According to r2SCAN, Li₃MgPd₄Zn₄ (space group Cm) has an average distance from the Pd site to its 14 nearest neighbors of 2.850 Å.